{"compound": "cubic perovskite strontium titanium oxide", "system": "Al_Ti defect", "method": "DD-RSH-CAM", "remark": "this method missed its lab check", "maximum stable charge state [e]": 1, "lowest stable charge state [e]": -1}
{"compound": "Si(111), with one H on each top Si atom", "system": "recoil ejection of H from the surface, kick 25° from the outward normal at a random open azimuth to the H atom, which has 1 H-Si bond to the surface and is outermost, 1.15 nm² cell at 0 K", "method": "r2SCAN molecular dynamics", "remark": "this method missed its lab check on differences between elements' cohesive energies; from the kinematics of one elastic head-on hit from behind, so not a sputtering threshold", "incident He ion energy Ei at which T_max reaches the recoil threshold [eV]": 5.73, "incident Ne ion energy Ei at which T_max reaches the recoil threshold [eV]": 20.3, "incident Ar ion energy Ei at which T_max reaches the recoil threshold [eV]": 38.4, "incident Kr ion energy Ei at which T_max reaches the recoil threshold [eV]": 78.5, "incident Xe ion energy Ei at which T_max reaches the recoil threshold [eV]": 122, "electron energy Ee required to produce the threshold recoil in a head-on elastic collision [keV]": 1.69}